When monoclinic MgMn5Br12 (C2/m) is calculated with r2SCAN+U+rVV10, the E above hull is 0.0 meV atom⁻¹ and the D_calc is 4.32 g/cc.

We ran r2SCAN on tetragonal GdScSi (I4/mmm) and found that its mean atoms-in-molecules (AIM) charge on Gd is 1.31 e and its mean atoms-in-molecules (AIM) charge on Si is -2.30 e.